DFT results

* bare Cu(111), ordered monolayer of the phosphonic acid C6H6F9O3P (R-PO(OH)2 → RPO3H* + ½ H2, R = 1H,1H,2H,2H-perfluorohexyl), 3.04 molecules per nm², 1 per cell: BEEF-vdW on rev-vdW-DF2 geometries (remark: not checked against measurements) SAM formation energy per molecule vs the unfunctionalized surface and gas-phase precursor (negative if exothermic) -1.36 eV, work function of the bare surface 4.97 eV
* bare Cu2O(111), ordered monolayer of the thiol C10H5F17S (R-SH → RS* + H*, R = 1H,1H,2H,2H-perfluorodecyl, H* on a surface anion), 1.61 molecules per nm², 1 per cell: r2SCAN+rVV10 on rev-vdW-DF2 geometries (remark: not checked against measurements; a non-stoichiometric surface may be more stable; includes a rearrangement of the surface) SAM formation energy per molecule vs the unfunctionalized surface and gas-phase precursor (negative if exothermic) -2.91 eV